Calculations on V_O near the a-Al2O3/a-SiO2 interface (2.6 Å into the amorphous Al2O3 from interface 1, at a site bonded to 3 Al) with HSE06 hybrid DFT (remark: one site in one model; this method missed its lab check) yield a (+1/0) charge transition level above the VBM of amorphous Al2O3 of 3.88 eV, an energy from the +1/0 transition level up to the amorphous Al2O3 CBM of 1.55 eV, a (+1/0) charge transition level above the VBM of amorphous SiO2 of 4.40 eV and an energy from the +1/0 transition level up to the amorphous SiO2 CBM of 3.07 eV.